Simulation summary

Compound; Symmetry; System; Theory; Remark; Result; experiment
In2Al2P3Sb; R3m; +2% biaxial strain in the (11-20) plane; HISS; without LO-TO splitting; highest zone-center phonon frequency 437 cm-1; -
magnesium chloride; P42/mnm, tetragonal; -; B3PW91; -; computed smallest direct gap 6.440 eV; MgCl2 (R-3m): band gap 9.2 eV
magnesium silicon nitride; P3m1, trigonal; -; LDA; -; volume 10.6 Å³/atom; -
cadmium lanthanum oxide (CdLa3O); Pm-3m, cubic; -; r²SCAN; -; formation energy -1.42 eV/atom; -